r²SCAN predicts that Nb12WO33 in C2 has a phonon cut-off frequency ν_max of 1032 cm⁻¹, a phonon band center of 372 cm⁻¹, a first-moment Debye temperature of 713 K, a widest phononic band gap of 17 cm⁻¹, a zero-point vibrational energy of 69.1 meV atom⁻¹ and a heat capacity per unit mass at constant volume and 298 K of 0.474 J/(g K).
r²SCAN predicts that La₂N₂Se in C2/c has a root mean square displacement (RMSD) of La along the crystallographic a axis at 298 K of 0.078 Å, a r.m.s. amplitude of vibration of lanthanum parallel to the b axis at 298 K of 0.080 Å, a root mean square atomic displacement (La, ∥ c, 298 K) of 0.076 Å, a root mean square displacement (RMSD) of N along the crystallographic a axis at 298 K of 0.092 Å, a r.m.s. amplitude of vibration of nitrogen parallel to the b axis at 298 K of 0.088 Å and a root mean square atomic displacement (N, ∥ c, 298 K) of 0.086 Å.
r2SCAN + spin-orbit coupling gives MoP₂ in Cmc2₁ (remark: The undoped crystal's own electrons and holes change the coefficient by 10 μV/K or more up to 10²¹ per cm³ at 300 K, up to 10²¹ at 600 K and up to 10²¹ at 900 K, and the second set's often at heavier doping and lower temperature too. Those values, of which some even have their sign reversed, hang on the overlap, and on giving electrons and holes the same relaxation time. r2SCAN can close a real gap. HSE06 gives these bands no gap) a σ/τ (undoped, 300 K) of 90 ×10¹⁸ per Ω m s, a σ/τ (undoped, 600 K) of 90 ×10¹⁸ per Ω m s and a σ/τ (undoped, 900 K) of 92 ×10¹⁸ per Ω m s.
HSE06 + spin-orbit coupling predicts that electrons in Sr3(AsO4)2 in R-3m has an absolute Seebeck coefficient S(T = 900 K) at doping level N = 1e+18 cm⁻³ of -521 uV/K, an absolute Seebeck coefficient S(T = 900 K) at doping level N = 1e+19 cm⁻³ of -325 uV/K and an absolute Seebeck coefficient S(T = 900 K) at doping level N = 1e+20 cm⁻³ of -146 uV/K.